compound, symmetry, system, theory, electron affinity [eV], measured
rock-salt gallium nitride(110), No. 225, 13.4 Å thin film, r²SCAN, 4.61, GaN (P63mc): electron affinity 4.1 eV
FrPbBi, Imm2, "(010) surface, 10.8 Å film", PBEsol, 3.28, -